Calculated properties

Crystal & Symmetry & Theory & Resistivity times mean free path [10⁻¹⁶ Ω m²] & Resistivity times mean free path, along the best axis [10⁻¹⁶ Ω m²] & Resistivity times mean free path, along the worst axis [10⁻¹⁶ Ω m²] & Spin polarisation of the current, negative for the minority spin [%] \\
\hline
orthorhombic Ti$_{4}$SmN$_{6}$ & Cmcm & r2SCAN meta-GGA & 35.0 & 16.5 & 84.8 & 0.00 \\
monoclinic Sc$_{4}$Se$_{3}$S$_{2}$ & C2/m & r2SCAN+rVV10 & 22.2 & 20.4 & 25.4 & 0.00 \\
MgZr5N6 & C2/m & r2SCAN+rVV10 & 12.3 & 9.7 & 17.2 & 0.00 \\
Mn3Co4Si & I4/mmm & r2SCAN meta-GGA & 17.9 & 16.8 & 20.6 & 100 \\
monoclinic Ag$_{2}$TeS$_{2}$ & C2/m & r2SCAN+rVV10 & 41.4 & 33.6 & 72.3 & 0.00 \\
hexagonal Zn$_{2}$Rh$_{3}$La & P6/mmm & r2SCAN meta-GGA & 14.6 & 9.5 & 20.1 & 0.00 \\